First-principles data

Formula  Symmetry  Method  Electrical resistivity of a square nanowire 8 nm wide at room temperature [μΩ·cm]
CaLaMg2  #225  GGA-PBEsol  61.2
SrPtAs  #194  GGA-PBEsol  43.3
YAl2C2  #164  GGA-PBEsol  17.7
Ni2BeZn  #123  GGA-PBEsol  10.7
HfTe  #129  GGA-PBEsol  95.4
Y2PBr2  #164  GGA-PBEsol  33.9
Y2BiPo  #166  GGA-PBEsol  54.2
Hf3InB  #221  GGA-PBEsol  70.0
LiBaAuSnAs  #129  GGA-PBEsol  46.1
Zr2SnC MAX phase  -  GGA-PBEsol  27.6
LiCoSi4  I4/mcm  GGA-PBEsol  13.9
Sc2TlC  #194  GGA-PBEsol  28.5